DFT results

hexagonal europium(III) iodide (EuI3) [No. 176] by r2SCAN meta-GGA → DOS within ~0.2 eV of EF 1.506 states/eV per atom, spin polarization near EF 87.29 %, highest spin moment of any atom 6.302 Bohr magnetons
MgRh4Al3 [Cmmm], +1.5% biaxial strain in the (001) plane, other dimensions held by r2SCAN meta-GGA → DOS within ~0.2 eV of EF 0.178 states/eV per atom, strain energy Es 7.897 meV/atom, mean in-plane stress σ∥ (positive = tensile) 6.277 GPa
hexagonal Hf2AlO [No. 194] by HISS → DOS within ~0.2 eV of EF 0.317 states/eV per atom
orthorhombic chromium monoboride (CrB) [No. 63], shear strain of +3% between the [001] and [010] directions by DFT-LDA → DOS within ~0.2 eV of EF 0.646 states/eV per atom, Fermi velocity averaged over the Fermi surface 3.502 10⁵ m/s, strain energy Es 5.553 meV/atom, σ_shear 7.423 GPa